Ti2Ru (Cmcm), (010) surface, 19.8 Å film by r2SCAN => surface energy 2.55 J/m2